Calculated properties

- CdZnSnO₄ (Imma): DFT-PBE volume 13.6 Å³/atom
- LaMnPO (P4/nmm), at 4 GPa: DFT-PBEsol (remark: doubtful) volume 15.7 Å³/atom
- PtNi₃Si₄ (Pm): SevenNet-0 (machine-learned potential) volume 13.0 Å³/atom
- lithium indate (P4/nmm), ε_biax = -0.75% in the (001) plane: DFT (LDA) volume 11.1 Å³/atom
- Y₂ScInN₄ (C2/m): PET-MAD-S 1.6+D3(BJ) (machine-learned potential) volume 13.1 Å³/atom
- Cu₆SeO₅ (P3m1), at 1.5 GPa: MACE-MPA-0 (machine-learned potential) volume 12.9 Å³/atom
- BaCu₃Cr₄O₁₂ (R3̄): PBE+U volume 10.5 Å³/atom
- IrCuAl₄ (P4/mmm): DFT-PBEsol volume 16.6 Å³/atom
- InAlO₃ (R3c): SevenNet-l3i5 (machine-learned potential) volume 10.6 Å³/atom
- Li₂PtH₄ (I4/mmm): DFT-PBEsol volume 9.1 Å³/atom
- Ba₂ZrTiO₆ (P4/mmm), ε_biax = -1% in the (001) plane: SevenNet-0 (machine-learned potential) volume 14.1 Å³/atom
- Dy₂MnFe₄Ge₈ (P3̄m1): DFT-PBE volume 15.8 Å³/atom